Calculated properties

B on Si's site next to C on O's site in α-quartz SiO2 (P3221) (charge 0, spin 1/2, about C1 symmetry, nucleus: O with 1 B at 1.35 Å and 1 Si at 1.61 Å, 2.46 Å from the atom with the most spin) was studied in r²SCAN on HSE06 geometries (remark: in a test radical the isotropic part was over 25% off the all-electron value), where its a_iso(¹⁷O) equals -23.2 MHz and its ¹⁷O dipolar hyperfine coupling T (A∥ = a_iso + 2T) equals -2.41 MHz.

Within PBEsol, the (4 3 -1) surface of RuAl (Pm-3m) (unreconstructed, vicinal to (110)) (remark: not checked against measurements) is found to have a surface energy σ of 2.75 J m-2.

gaseous Ir(EtCp) (name: (ethylcyclopentadienyl)iridium) was studied in binary-encounter-Bethe (BEB) theory on Hartree-Fock orbitals with an ωB97M-V threshold (remark: not checked against measurements; Hartree-Fock's electronic state may differ from DFT's), where its total electron-impact ionization cross section Q_ion(8 eV) equals 0.474 Å², its total electron-impact ionization cross section Q_ion(10 eV) equals 1.30 Å², its total electron-impact ionization cross section Q_ion(12 eV) equals 2.66 Å², its total electron-impact ionization cross section Q_ion(15 eV) equals 5.02 Å², its total electron-impact ionization cross section Q_ion(20 eV) equals 9.67 Å² and its total electron-impact ionization cross section Q_ion(30 eV) equals 16.4 Å².

Within ωB97M-V//ωB97X-D3(BJ), gaseous Si2F6 (name: hexafluorodisilane) is found to have a cation relaxation energy (E_relaxed − E_neutral geometry) of -1.36 eV.

gaseous LaI3 (name: lanthanum triiodide) was studied in B2GP-PLYP-D3(BJ)//ωB97X-D3(BJ), where its IP_vert equals 9.46 eV.

Within HSE06//r²SCAN+rVV10, initially bare wurtzite ZnO(10-10) after substituting 2 Br for each of 1.5 O per nm² (1.34 nm² cell) is found to have a shift of the vacuum level from the unmodified surface, relative to the potential deep in the slab of 0.55 eV.

Within PBE0-D3(BJ)/SMD//B3LYP-D4, the aqueous oxidation of the Si-Si bond of SiH2(OH)-Si(SiH3)2GeH3 (a cluster model of SiGe) by H2O2 (3 further explicit waters, etchant at 1 mol/L, multistep oxidation) (remark: this method missed its lab check; the change with temperature is unreliable) is found to have a log10 of the Eyring rate constant per bond (s⁻¹) at 80 °C and 1 M etchant of 0.4.

Within r2SCAN, a Zn atom (bonded to 4 O; 3.57 Å from the defect) at an O vacancy holding two H (charge +2; as one H on metal and a hydroxyl; the missing O was bonded to 2 In and 1 Ga; nearest metals Ga at 1.7 Å, In at 2.1 Å, Zn at 3.2 Å, In at 3.3 Å and Zn at 3.4 Å) in amorphous In-Ga-Zn oxide (In:Ga:Zn = 5:1:6) (remark: such values missed their lab check; a learned potential made the glass) is found to have a ⁶⁷Zn quadrupolar coupling constant C_Q of -18.1 MHz and a ηQ of 0.30.

the reaction star-C4* → CCC* + C* on Si-terminated NbSi2(10-12) (star-C4: three bare carbon atoms around a fourth) was studied in r²SCAN+rVV10//rev-vdW-DF2 (remark: not checked against measurements; the surface itself rearranges), where its reaction energy relative to isolated adsorbed species, without coadsorbate interactions equals 0.18 eV.

the conversion of molecularly adsorbed O2 to 2 surface-bound O atoms on Si-terminated MoSi2(112) (tetragonal phase, preadsorbed O areal density 7.3 nm⁻²) (1.24 nm² cell) was studied in rev-vdW-DF2 (remark: the layer has a lower arrangement that the search missed; the surface itself rearranges; counts from the reactant's rearranged layer; the top may be too high, as its layer is in a higher form than the reactant's; may include a further rebuilding of the surface), where its length of the breaking O-O bond at the TS equals 1.64 angstrom, its rigid-slab imaginary frequency at the first-order saddle point, given as a positive number equals 607 cm^-1, its net Bader charge of the adsorbate at the transition state equals -1.79 e and its ZPE(TS) − ZPE(reactant state) equals -0.05 eV.

Within r²SCAN+rVV10, anatase-type TiO2 doped with 2 Ti-site Y and 2 O-site Cl per 8 formula units (lowest arrangement found, stress-free, space group P-1) (remark: not checked against measurements; functionals give different forms of the anatase cell) is found to have a lattice constant along the shortest axis of 3.850 angstrom, an intermediate lattice parameter of 3.935 angstrom, a maximum lattice parameter of 10.654 angstrom, a formula-unit volume of 39.85 Å³ and a largest displacement magnitude u_max from ideal positions of 1.22 angstrom.

a free-standing (001) slab of polar orthorhombic (Pca21) Hf0.5Zr0.5O2 with 6 cation layers (polar axis c, Hf and Zr in alternate planes, with 3 H2O taken up on each face per 26 Å² cell, faces named by its polarization as cut) was studied in HSE06 on r²SCAN+rVV10 geometries (remark: not checked against measurements; the film left that phase as it relaxed, and what it became depends on the search; some molecules are loosely bound and turn easily; sensitive to the arrangement of H; the k-mesh can miss a band edge), where its ionization potential E_vac − E_VBM at the positively polarized surface equals 6.99 eV, its IE of the P⁻ face equals 6.69 eV, its electron affinity E_vac − EC on the side with positive bound polarization charge equals 1.18 eV, its electron affinity (negative polarization face) equals 0.88 eV and its theoretical band gap (counting any surface states) equals 5.81 eV.

Within r2SCAN, an O atom (bonded to 1 In, 1 Ga and 1 Zn; 3.37 Å from the defect) at interstitial H (charge -1; as H on metal; nearest metals In at 1.8 Å, Ga at 2.7 Å, Zn at 2.8 Å, Ga at 3.1 Å and In at 3.3 Å) in low-density amorphous structure of InGaZnO4 at 4.75 grams per cubic centimetre (remark: such values missed their lab check; a learned potential made the glass; usually not the lowest form at this charge) is found to have a C_Q(¹⁷O) of 4.76 MHz and a ηQ of 0.65.

Within HSE06, wurtzite Al0.67Sc0.33N alloyed with Y at 16.7% of the cation sites (stress-free, one quasi-random Al24Sc16Y8N48 cell, single domain) (remark: the same calculation in r2SCAN+rVV10 missed its lab check) is found to have a d33 of 42.5 pm/V, a d31 of -15.6 pm/V, a d15 of -2.3 pm/V and a d33,f with in-plane substrate clamping, along c of 17.94 pm/V.

the reaction Rh(acac)(CO)2* + O* → Rh(acac)(CO)* + CO2* on Rh(111) precovered with 7.6 O per nm² (1.57 nm² cell, acac: acetylacetonate) was studied in r²SCAN+rVV10//rev-vdW-DF2 (remark: the same calculation in rev-vdW-DF2 missed its lab check on clean surfaces' barriers; the layer rearranges into a higher form than its reference, and a lower one may exist; the search may have missed a lower arrangement of the layer; the barrier may be too low, as DFT didn't follow the whole path; DFT didn't follow the whole path; the slab's lower magnetic state isn't used), where its activation barrier with respect to the separately adsorbed reactants equals 0.81 eV.

Within ωB97M-V/C-PCM//B3LYP-D4, the aqueous cleavage of the Ti-O bond of Ti(OH)3-OTi(OH)3 (a cluster model of TiO2) by water (3 further explicit waters, in pure water, hydrolysis) (remark: this method missed its lab check; includes the metal's uptake of water; the metal may hold too few waters; forms with a further bridge, which can be much lower, were left out) is found to have a reactant-complex free energy at 25 °C, referenced to the free reactants of 3.8 kJ/mol, an activation free energy ΔG‡ for breaking the Ti-O bond at 25 °C (referenced to infinitely separated reactants) of 38.3 kJ/mol and a Gibbs free energy of the product complex relative to the separated reactants at 25 °C of 40.0 kJ/mol.

the Σ13 (510)[001] symmetric tilt grain boundary in fcc Ag was studied in r2SCAN (remark: not checked against measurements), where its ideal work of separation equals 1.60 J m-2.

Within RPBE on rescaled r²SCAN geometries, Cl interstitial migration in cubic intermetallic OsAl (Pm-3m, No. 221) (remark: not checked against measurements; the small cell strains the saddle, raising its energy; the barrier differs much at the rougher settings that chose the path) is found to have a migration barrier for 3D diffusion without ZPE correction of 0.78 eV and an Em for 3D diffusion (incl. r2SCAN ZPE) of 0.77 eV.

A Ga atom (with a share of the trapped electrons; neighbours O at 1.84, 1.86 and 1.89 Å; nearest metal In at 2.67 Å; 4.7 Å from the defect) at interstitial H (charge -1; as a hydroxyl; nearest metals Ga at 2.4 Å, In at 2.5 Å, Ga at 3.0 Å, In at 3.3 Å and Ga at 3.3 Å) in amorphous InGaZnO_x (In/Ga/Zn molar ratio 1/2/1) was studied in HSE06 on r²SCAN geometries (remark: such values missed their lab check; a learned potential made the glass; metals trap two of the electrons, and in HSE06 such forms are almost never as stable as charge +1; includes a lasting rearrangement of the glass), where its C_Q (e²qQ/h) of ⁷¹Ga equals -8.4 MHz and its ηQ equals 0.57.

gamma-SrRh2As2 (r2SCAN structure) was studied in r²SCAN+SOC, where its ρ₀λ product along a (constant mean free path approximation) equals 14.2 ×10⁻¹⁶ Ω m², its c-axis ρ₀λ figure of merit in the constant-mean-free-path approximation equals 16.8 ×10⁻¹⁶ Ω m² and its product of bulk resistivity and electron mean free path ρ0λ (constant λ, conductivity averaged over directions) equals 15.0 ×10⁻¹⁶ Ω m².

An O atom (bonded to 4 Zn; 3.02 Å from the defect) at interstitial H (charge -1; as a hydroxyl; nearest metals Zn at 2.3 Å, Zn at 2.3 Å, Zn at 2.6 Å, Zn at 2.7 Å and Zn at 2.9 Å) in a-InZnO (In:Zn = 1:5) was studied in HSE06 on r²SCAN geometries (remark: such values missed their lab check; a learned potential made the glass; it may ionize in a larger cell; metals trap two of the electrons, and in HSE06 such forms are almost never as stable as charge +1), where its C_Q(¹⁷O) equals 1.54 MHz.

Within harmonic transition-state theory on rev-vdW-DF2, CCO* → CO* + C* on Mo(111) (remark: this method missed its lab check on barriers) is found to have a log₁₀ of the forward rate constant kf (s⁻¹) at 200 °C of 5.8, a log₁₀ of the forward rate constant kf (s⁻¹) at 300 °C of 7.1, a log₁₀ of the forward rate constant kf (s⁻¹) at 400 °C of 8.0 and a log10(k_rev/s⁻¹) at 300 °C, per site at unit coverages of 11.2.

Within rev-vdW-DF2//r²SCAN+rVV10, the ligand transfer O* + Htfac → O-H* + tfac* (tfac = trifluoroacetylacetonate), which hands tfac to a top In atom (originally bonded to 5 O) on bare bixbyite In2O3(111) (1.78 nm² cell) (remark: not checked against measurements) is found to have an adsorption energy before reaction (negative if bound) of -0.96 eV, an energy of the product relative to the separated reactants of -1.06 eV and a reaction energy (from the separated reactants to the product, in the surface's lowest form found) of -1.60 eV.

Within r2SCAN, wurtzite-structure GaN containing 8.33 at.% zinc and 8.33 at.% silicon relative to total cations ((0001) film at +2% biaxial strain, one quasi-random Ga40Zn4Si4N48 cell) (remark: not checked against measurements) is found to have a static relative permittivity εr normal to c at constant strain of 10.64 and a static dielectric constant parallel to c at constant strain, ε∥^S of 11.21.

Within PBEsol (partly with r²SCAN force constants) + T-matrix and Boltzmann transport, F_O in cubic magnesium oxide (MgO) (Fm-3m, No. 225) (charge +1, no free-carrier scattering, 1e20 defects/cm³) (remark: the same calculation in r2SCAN missed its lab check on dopants that give free carriers) is found to have a ⟨τph-def⁻¹⟩ at 2 THz (mass difference only) of 0.0014 ns⁻¹, a ⟨τph-def⁻¹⟩ at 3 THz (mass difference only) of 0.0069 ns⁻¹, a ⟨τph-def⁻¹⟩ at 4 THz (mass difference only) of 0.022 ns⁻¹, a ⟨τph-def⁻¹⟩ at 6 THz (mass difference only) of 0.10 ns⁻¹, a ⟨τph-def⁻¹⟩ at 8 THz (mass difference only) of 0.18 ns⁻¹ and a ⟨τph-def⁻¹⟩ at 12 THz (mass difference only) of 10 ns⁻¹.

Within ωB97M-V/SMD//B3LYP-D4, the first transition state in the aqueous cleavage of the B-O bond of [B(OH)F2-OSiH3]⁻ (a cluster model of borosilicate glass) by OH⁻ (3 further explicit waters, etchant at 1 mol/L, dissociative path; at this point: B-O breaks) (remark: continuum solvation is poor at so high a charge) is found to have a Wiberg bond order (WBO) of the boron–oxygen bond to the leaving group of 0.15, an intrinsic atomic orbital partial charge on the central boron atom of 0.98 e and a q_IAO(leaving O) of -1.03 e.

Within ωB97M-V//ωB97X-D3(BJ), the gas-phase dissociation Nb(NMe2) → Nb + NMe2 (remark: not checked against measurements) is found to have a bond dissociation energy at 0 K of 3.35 eV.

the reaction SiF4(g) + e⁻ → SiF3⁺(g) + F⁻(g) + e⁻ was studied in B2GP-PLYP-D3(BJ)//ωB97X-D3(BJ) (remark: not checked against measurements), where its minimum energy thermochemically required for the reaction at 0 K equals 12.70 eV.

an unsupported (110) nanosheet comprising 3 cationic layers of orthorhombic Pbcn-ZrO2 (indexed on a 5.0 × 5.6 × 5.2 Å cell, bare) was studied in one-shot HSE06 on r²SCAN+rVV10 orbitals and geometries (remark: not checked against measurements; the Pbcn crystal isn't quite a minimum; it may have no barrier to the lower form; only metastable; the k-mesh can miss a band edge), where its electron affinity (EA) based on the bulk conduction band edge, averaged over the top and bottom surfaces equals 1.08 eV.

an interstitial H atom near the interface of Al2O3 with GaN(0001) (4.6 Å into the amorphous Al2O3 from interface 2, the N face, (000-1), of GaN against Al2O3, bonded to 1 O at charge +1, bonded to 1 Al at charge -1) was studied in TASK (remark: one site in one model; its depth differs with its charge; the same calculation in HSE06 missed its lab check), where its effective U for charge state 0 equals -3.72 eV.

Within r2SCAN, hydrogen trapped by the copper vacancy in tetragonal intermetallic CuAl2 (I4/mcm, No. 140) (H next to 2 Al) (remark: rough, from a coarse k-mesh) is found to have a V_rel of -1.5 Å³.

gaseous RuH(OSi(NH2)3)(C2H5)Cp(CO) was studied in ωB97X-D3(BJ) (remark: a species has a lower, rearranged form), where its total dipole moment equals 3.87 D.